Computed values

unsaturated bond on a Ge atom bonded to three other Ge atoms, close to the interface of GeO2 on Ge(001), 1.5 Å into the Ge from interface 2, total charge 0, reaction: Ge-H + H2O → Ge-OH + H2 | HISS + transition-state theory with a kT/h prefactor (remark: one path at one site in one model; not checked against measurements) | log10 of the zero-point-corrected forward rate per second (at 125 °C) -12.5 | log10 of the zero-point-corrected forward rate per second (at 400 °C) -1.9
Si DB backed by three C atoms near the interface of SiO2 with the polar faces of 4H-SiC, interface model 3, 0.6 Å into the 4H-SiC from interface 1, the Si face, (0001), of 4H-SiC against SiO2, total charge 0, reaction: Si• + HCl → Si-Cl + H | r²SCAN+rVV10 + transition-state theory with a kT/h prefactor (remark: one path at one site in one model; the released atom ends up bonded, not free; not checked against measurements) | log10 of the zero-point-corrected forward rate per second (at 125 °C) 6.5 | log10 of the zero-point-corrected forward rate per second (at 400 °C) 9.4 | log10 of the zero-point-corrected reverse rate per second (at 125 °C) -23.1 | log10 of the zero-point-corrected reverse rate per second (at 400 °C) -8.1
regular Si–Si linkage near the (001) Si/SiO2 interface (model #3), 1.6 Å into the Si from interface 1, total charge 0, reaction: Si-Si + NH3 → Si-NH2 + H-Si | r²SCAN + transition-state theory with a kT/h prefactor (remark: one path at one site in one model; more than one step, with one saddle converged; not checked against measurements) | log10 of the zero-point-corrected forward rate per second (at 125 °C) -19.9 | log10 of the zero-point-corrected forward rate per second (at 400 °C) -6.3 | log10 of the zero-point-corrected reverse rate per second (at 125 °C) -7.7 | log10 of the zero-point-corrected reverse rate per second (at 400 °C) 0.9